| Crystal | Space group | Functional | Electron effective mass m* [m_0] |
|---|---|---|---|
| K2Na3GaBr6 | C2/m | r2SCAN+rVV10 | 1.00 |
| LiMn3F7 | Cmcm | r2SCAN+U | 0.57 |
| Fr2RbAlCl6 | Fm-3m | r2SCAN+rVV10 | 0.38 |
| RaFeIO6 | P312 | r²SCAN | 2.50 |
| Cs6BrCl5 | C2/m | r2SCAN+rVV10 | 0.41 |
| AgPuMo2O8 | I-4 | r²SCAN | 6.80 |
| ordered La2Se2.5S0.5 | Immm | r2SCAN+rVV10 | 0.50 |
| Li3Tl2RhO6 | C2/m | r²SCAN | 0.85 |
| BaAu(HF2)F4 | P-1 | r²SCAN | 4.90 |
| Tl3Pb2US6 | C2/m | r2SCAN+rVV10 | 6.40 |
| Ba2Tb2Cu2Ti2O11 | P4/mmm | r²SCAN | 1.00 |
| FrSc(SeO4)2 | P-3 | r²SCAN | 2.10 |
| Cu2ZrTe2Se | C2/m | r²SCAN | 0.83 |
| C32H32Br2N4Pd | P-1 | r2SCAN+rVV10 | 23.00 |
| Dy4N2Te3 | P21/c | r2SCAN+rVV10 | 1.70 |
| Fr2Rb5O2Br3 | I4/mmm | r2SCAN+rVV10 | 0.36 |